DFT results

| Crystal | Symmetry | Method | ΔE relative to the F4̄3m configuration [meV/atom] |
|---|---|---|---|
| HgBaKSb | P4/nmm | MACE-MPA-0+D3(BJ) (machine-learned potential) | 24.89 |